Simulation summary

When solid C6H12BNO3 (SMILES C1C[N+]23CCO[B-]2(O1)OCC3) (molecular crystal, space group Pca21, 4 formula units per primitive cell) is calculated with rev-vdW-DF2, the mean B–O bond distance is 1.456 Å, the mean B–N bond distance is 1.681 Å, the shortest O···H contact between neighbouring molecules is 2.32 Å, the shortest B···H contact between neighbouring molecules is 2.81 Å and the shortest C···H contact between neighbouring molecules is 2.77 Å.